First-principles data

interstitial H in amorphous In2O3 (in cells of 150 atoms), mean value over samples | DD-PBE0 (remark: a learned potential made the glass; the activation energy is too high, to judge by measurements on In-Ga-Zn oxides) | long-range migration barrier from the deepest site (charge +1): 1.35 eV
H interstitial in amorphous In-Ge-O (In:Ge = 5:1), sample #3, 155 atoms | HSE06 (remark: a learned potential made the glass; the activation energy is too high, to judge by measurements on In-Ga-Zn oxides) | long-range migration barrier from the deepest site (charge +1): 1.24 eV